First-principles data

compound & method & remark & result \\
\hline
CaPtO$_{3}$(010) (Cmcm) covered by molybdenum disulfide (0001) (P6$_{3}$/mmc) & r2SCAN+rVV10 with HSE06 band edges & - & hole barrier from MoS$_{2}$ into CaPtO$_{3}$ -0.10 eV; electron barrier from CaPtO$_{3}$ into MoS$_{2}$ -1.76 eV \\
tellurium(10-10) (P3$_{1}$21) covered by strontium hafnate (010) (Pnma) & r2SCAN+rVV10 with HSE06 band edges & - & hole barrier from SrHfO$_{3}$ into Te -2.50 eV; electron barrier from Te into SrHfO$_{3}$ 2.83 eV \\
germanium(110) (Fd-3m) covered by AlInAs$_{2}$(112) (P-4m2) [zincblende (110)], coincidence cell 2 & r2SCAN+rVV10 & not checked against measurements & hole barrier from AlInAs$_{2}$ into Ge -0.66 eV; electron barrier from Ge into AlInAs$_{2}$ 0.10 eV \\
strontium telluride (100) (Fm-3m) covered by manganese sulfide (100) (Fm-3m) & r2SCAN+rVV10 with HSE06 band edges & - & hole barrier from MnS into SrTe -0.24 eV; electron barrier from SrTe into MnS 0.39 eV \\
copper aluminum ditelluride (110) (I-42d) covered by gallium antimonide (110) (F-43m) & r2SCAN+rVV10 with HSE06 band edges & - & hole barrier from GaSb into CuAlTe$_{2}$ 0.76 eV \\
InGaP$_{2}$(001) (P-4m2) [zincblende (100)] covered by indium phosphide (100) (F-43m), coincidence cell 4 & r2SCAN+rVV10 & not checked against measurements & hole barrier from InP into InGaP$_{2}$ -0.03 eV; electron barrier from InGaP$_{2}$ into InP -0.36 eV \\
F-43m ScPtSb(110) on P-43m Cu3NbSe4(110) & r2SCAN+rVV10 with HSE06 band edges & - & hole barrier from ScPtSb into Cu$_{3}$NbSe$_{4}$ 1.45 eV; electron barrier from Cu$_{3}$NbSe$_{4}$ into ScPtSb 0.07 eV \\
zirconia(101) (P4$_{2}$/nmc) covered by strontium fluoride (111) (Fm-3m) & r2SCAN+rVV10 with HSE06 band edges & - & hole barrier from SrF$_{2}$ into ZrO$_{2}$ -2.36 eV; electron barrier from ZrO$_{2}$ into SrF$_{2}$ 1.02 eV \\
InGa$_{3}$N$_{4}$(010) (Cm) [wurtzite (11-20)] covered by gallium nitride (11-20) (P6$_{3}$mc) & r2SCAN+rVV10 with HSE06 band edges & - & hole barrier from GaN into InGa$_{3}$N$_{4}$ -0.31 eV; electron barrier from InGa$_{3}$N$_{4}$ into GaN 0.71 eV \\
Ca$_{3}$VN$_{3}$(100) (Cmcm) covered by calcium manganite (010) (Pnma) & r2SCAN+rVV10 with HSE06 band edges & - & hole barrier from CaMnO$_{3}$ into Ca$_{3}$VN$_{3}$ -1.58 eV; electron barrier from Ca$_{3}$VN$_{3}$ into CaMnO$_{3}$ -1.58 eV \\
zinc germanium nitride (010) (Pna2$_{1}$) covered by Y$_{3}$TaO$_{7}$(010) (C222$_{1}$) & r2SCAN+rVV10 with HSE06 band edges & - & hole barrier from Y$_{3}$TaO$_{7}$ into ZnGeN$_{2}$ -0.70 eV; electron barrier from ZnGeN$_{2}$ into Y$_{3}$TaO$_{7}$ 1.10 eV \\
tungsten diselenide (0001) (P6$_{3}$/mmc) covered by zinc selenide (110) (F-43m) & r2SCAN+rVV10 with HSE06 band edges & - & hole barrier from ZnSe into WSe$_{2}$ -0.98 eV; electron barrier from WSe$_{2}$ into ZnSe -0.05 eV \\
calcium peroxide (001) (I4/mmm) covered by Na$_{3}$OCl(100) (Pm-3m) & r2SCAN+rVV10 with HSE06 band edges & - & hole barrier from Na$_{3}$OCl into CaO$_{2}$ -0.26 eV; electron barrier from CaO$_{2}$ into Na$_{3}$OCl -1.71 eV \\
P-4m2 AlInAs2(100) [zincblende (110)] on F-43m CdSe(110) & r2SCAN+rVV10 with dielectric-dependent hybrid r2SCAN band edges & not checked against measurements & hole barrier from AlInAs$_{2}$ into CdSe 0.90 eV; electron barrier from CdSe into AlInAs$_{2}$ 0.74 eV \\
Fd-3m ZnAl2O4(110) on P42/mnm SnO2(100) & r2SCAN+rVV10 with HSE06 band edges & - & hole barrier from ZnAl$_{2}$O$_{4}$ into SnO$_{2}$ 0.74 eV; electron barrier from SnO$_{2}$ into ZnAl$_{2}$O$_{4}$ 3.93 eV \\
lithium orthotantalate (001) (C2/c) covered by Cu$_{2}$ZnSiTe$_{4}$(001) (I-42m) & r2SCAN+rVV10 with HSE06 band edges & - & hole barrier from Cu$_{2}$ZnSiTe$_{4}$ into Li$_{3}$TaO$_{4}$ 3.23 eV; electron barrier from Li$_{3}$TaO$_{4}$ into Cu$_{2}$ZnSiTe$_{4}$ -2.04 eV \\
silicon nitride (0001) (P6$_{3}$/m) covered by Ag$_{2}$ZnSiS$_{4}$(010) (Pc) & r2SCAN+rVV10 with HSE06 band edges & - & hole barrier from Ag$_{2}$ZnSiS$_{4}$ into Si$_{3}$N$_{4}$ 0.23 eV; electron barrier from Si$_{3}$N$_{4}$ into Ag$_{2}$ZnSiS$_{4}$ -2.58 eV \\
zinc diselenide (110) (Pa-3) covered by gadolinium oxide (110) (Ia-3) & r2SCAN+rVV10 with HSE06 band edges & 4f levels left out & hole barrier from Gd$_{2}$O$_{3}$ into ZnSe$_{2}$ -1.74 eV; electron barrier from ZnSe$_{2}$ into Gd$_{2}$O$_{3}$ 2.00 eV \\
cadmium silicon arsenide (101) (I-42d) covered by silver indium sulfide (101) (I-42d), coincidence cell 2 & r2SCAN+rVV10 with HSE06 band edges & this method missed its lab check & hole barrier from AgInS$_{2}$ into CdSiAs$_{2}$ -0.36 eV; electron barrier from CdSiAs$_{2}$ into AgInS$_{2}$ -0.36 eV \\
LiAlSi(110) (F-43m) covered by RbErO$_{2}$(10-14) (R-3m) & r2SCAN+rVV10 with HSE06 band edges & 4f levels left out & hole barrier from RbErO$_{2}$ into LiAlSi -3.08 eV; electron barrier from LiAlSi into RbErO$_{2}$ 1.55 eV \\
P-3m1 SrMg2As2(0001) on P63/mmc BaAgP(0001) & r2SCAN+rVV10 with HSE06 band edges & - & hole barrier from SrMg$_{2}$As$_{2}$ into BaAgP -1.14 eV; electron barrier from BaAgP into SrMg$_{2}$As$_{2}$ -0.01 eV \\
strontium bismuth tantalate (110) (Cmc2$_{1}$) covered by barium magnesium niobate (10-12) (P-3m1) & r2SCAN+rVV10 with HSE06 band edges & - & hole barrier from Ba$_{3}$MgNb$_{2}$O$_{9}$ into SrBi$_{2}$Ta$_{2}$O$_{9}$ 0.31 eV; electron barrier from SrBi$_{2}$Ta$_{2}$O$_{9}$ into Ba$_{3}$MgNb$_{2}$O$_{9}$ 0.83 eV \\
silver aluminum telluride (110) (I-42d) covered by InGaSb$_{2}$(112) (P-4m2) [zincblende (110)], coincidence cell 2 & DFT-HSE06 & not checked against measurements & hole barrier from InGaSb$_{2}$ into AgAlTe$_{2}$ 0.89 eV; electron barrier from AgAlTe$_{2}$ into InGaSb$_{2}$ -0.96 eV \\
CdZnTe$_{2}$(112) (P-4m2) [zincblende (110)] covered by silver indium telluride (110) (I-42d), coincidence cell 2 & r2SCAN+rVV10 & not checked against measurements & hole barrier from AgInTe$_{2}$ into CdZnTe$_{2}$ 0.23 eV; electron barrier from CdZnTe$_{2}$ into AgInTe$_{2}$ -0.50 eV \\